Computed values

Task: estimate the r²SCAN result for Na2Ba9Ni4O18 (P321).
Answer: shear modulus 47 GPa and Young's modulus 121 GPa

Q: What does r²SCAN give for NbCr2C2 (R-3m)?
A: The shear modulus is 54 GPa and the Young's modulus is 144 GPa.

Q: What does GGA-PBEsol give for Zr4V3CrAs4 (Pm)?
A: The shear modulus is 87 GPa and the Young's modulus is 224 GPa.

Task: estimate the r2SCAN+U result for Ca(VO)2(PO4)2 (Fdd2).
Answer: shear modulus 74 GPa and Young's modulus 185 GPa